Q: What does the study of a defect in HSE06 (with r²SCAN's lattice and size correction) give for indium substituting for zinc in SrLaZnTaO6 (Pc, no. 7)?
A: The ionisation energy of the In donor (E_CBM − E_D) from HSE06 is 0.71 eV, the HSE06 defect acceptor level above the VBM is 4.97 eV and the depth of the deepest CTL from the closest band edge (HSE06 hybrid functional) is 0.71 eV.